First-principles data

Q: What does PBEsol give for Bi substituting for Pb (next to 2 Se and 4 Te) in Pb2Sn4Se3Te3 in P2/m (1 in 4)?
A: The substitution energy is 0.77 eV.

Q: What does LAK give for Ti substituting for Bi in a sheet of BiSbSe3 (1 in 4) (remark: doubtful: it includes the strain energy of another functional's geometry)?
A: The substitution energy is -1.90 eV.